DFT results

La₂FePdGe₄ (space group Amm2), spin polarisation off; r2SCAN meta-GGA; lattice parameter a: 4.330 Å; lattice constant b: 4.385 Å; c: 17.05 Å; density: 7.494 g/cm^3; mean NN distance: 2.595 Å
TiMoSe₂Te₂ (space group P3m1); rev-vdW-DF2 (remark: doubtful: the average over energy may be far from the value at the Fermi level itself, and can even change the other way); electronic DOS in a window of about ±0.2 eV centered on the Fermi energy: 0.389 states/eV per atom
IrGa (space group R-3m); SCAN (remark: doubtful: it includes the strain energy of another functional's geometry); energy relative to the Pnma phase: 65.69 meV per atom
B3AlP4 (space group Amm2); DFT (PBEsol); vt (polycrystal): 5.959 km/s; Debye temperature (elastic): 818.2 K
HfZr₂Pt₄Ge₄ (space group Immm), lattice parameters set to HfZr₂Ni₄Ge₄ values; HSE06 hybrid DFT; electronic DOS in a window of about ±0.4 eV centered on the Fermi energy: 0.181 states/eV per atom
Sr10N4SeS3 (space group P1), -2% biaxial strain in the (010) plane; HSE03; calculated Eg: 1.47 eV
Ga₂O₂ClBr (space group Pmm2); HSE06+D3 (remark: doubtful); hole effective mass (harmonic mean over directions): 0.624 m₀
V₅CoSi₂ (space group P-4m2); MACE-MPA-0 (machine-learned potential); volume: 12.3 A^3/atom
C₆H₃Cl₂NO₂ (space group P2₁/m), under 4 GPa pressure; HSE06+D3(BJ); calculated Eg (direct): 3.173 eV
YIn₃N₄ (space group Pm-3m); PET-OMAD-S (machine-learned potential); GH: 100.2 GPa; Hill-averaged Young's modulus: 248.3 GPa; C11: 277.9 GPa; C12: 98.98 GPa; C44: 108.1 GPa; Poisson's ratio (Hill): 0.239
Al3B3N5Sb (space group Cm), at 2.5 GPa; r2SCAN+D3(BJ); maximum distance from Al to its first-shell neighbors: 1.921 Å; relative change in volume ΔV/V0: -9.973 %
Ga₈N₃Sb₅ (space group P3m1); r2SCAN meta-GGA; volume: 21.9 A^3/atom
In₂O₃ (space group Cmc2₁), biaxially strained by +3% in the (001) plane, cell otherwise fixed; r2SCAN+rVV10; calculated Eg: 1.51 eV [measured: In2O3 (Ia-3): optical gap = 3.75 eV (undoped)]
YScInN₃ (space group Imm2); PET-OMAD-S+D3(BJ) (machine-learned potential) (remark: without LO-TO splitting); highest phonon wavenumber at q = 0 (without LO–TO splitting): 551 cm-1
AgInSe₂ (space group R-3m), +2% uniaxial deformation along [11-20]; r2SCAN meta-GGA; electronic DOS in a window of about ±0.2 eV centered on the Fermi energy: 0.191 states/eV per atom; average Fermi velocity: 3.409 10⁵ m/s; strain energy: 1.841 meV per atom; tension-positive uniaxial stress: 1.396 GPa
AgInSn₅ (space group P4/mmm); DFT (PBEsol); electronic DOS in a window of about ±0.2 eV centered on the Fermi energy: 0.519 states/eV per atom; C11: 51.91 GPa; C12: 58.27 GPa; C13: 48.41 GPa; C33: 49.88 GPa; C44: 9.77 GPa
SbAgSe₂ (space group R-3m); rVV10; ΔHf: -0.18 eV/atom [measured: SbAgSe2 (Fm-3m): formation enthalpy = -91 kJ/mol (298 K, EMF)]
reidite (ZrSiO4) (space group I41/a), +1.5% biaxial strain in the (110) plane; DFT (PBEsol); hole effective mass (harmonic mean over directions): 1.515 m₀; strain energy: 5.213 meV per atom; ⟨σ∥⟩ (tension positive): 5.969 GPa
BaSrCrSnO₆ (space group F-43m), (001) plane strained biaxially by +1.5%; DFT (PBEsol); electronic DOS in a window of about ±0.2 eV centered on the Fermi energy: 0.486 states/eV per atom; degree of spin polarisation around EF: 100 %; largest on-site spin moment: 1.918 Bohr magnetons; strain energy: 5.217 meV per atom; ⟨σ∥⟩ (tension positive): 4.552 GPa
C11b Cr2Al (space group I4/mmm), +1% uniaxial strain along [001]; r2SCAN meta-GGA; electronic DOS in a window of about ±0.2 eV centered on the Fermi energy: 0.778 states/eV per atom; average Fermi velocity: 3.051 10⁵ m/s; strain energy: 0.920 meV per atom; tension-positive uniaxial stress: 2.401 GPa
Nb₂MoCu (space group P4/mmm); PET-MAD-S 1.6 (machine-learned potential); volume: 15.9 A^3/atom
ZrPt₂Se₆ (space group C2/m); evGW0@PBEsol; calculated Eg: 1.11 eV
InAl₄As₄Sb (space group I-4m2); GFN1-xTB (tight binding); volume: 23.2 A^3/atom
SrMnIn3 (space group Pm-3m), -1% uniaxial strain along [001]; MACE-MPA-0+D3(BJ) (machine-learned potential); volume: 25.9 A^3/atom